Computed values

Formula & Symmetry & Method & Electronic contribution to the dielectric constant & ε$_{ion}$ & Refractive index n & Birefringence magnitude & Electronic zero-frequency reflectivity R(0) & Electronic dipole polarizability [Å³ per formula unit] \\
\hline
ScInS$_2$ & P6$_3$/mmc, hexagonal & r2SCAN meta-GGA & 9.70 & 50.8 & 3.11 & 0.133 & 0.264 & 16.0 \\